Calculations on In4AlN5 (C2/m) (biaxially strained by +1% in the (001) plane) with MACE-MPA-0+D3(BJ) (machine-learned potential) yield a mean atomic volume of 12.0 A^3/atom.
Calculations on Ca2TiSnO6 (I4/m) with DFT-PBEsol yield a mean atomic volume of 11.8 A^3/atom.